First-principles data

Q: What does DFT-r2SCAN give for CuLaAs₂ (space group P4/nmm)?
A: The electrons per atom (filled shells, La 5d) is 2.1, the electrons per atom (filled shells, La 4f) is 0.2, the band centre from the Fermi level (filled shells, La 4f) is -1.69 eV, the electrons per atom (filled shells, Cu 3d) is 9.7, the band centre from the Fermi level (filled shells, Cu 3d) is -2.88 eV and the electrons per atom (filled shells, As 4s) is 1.6.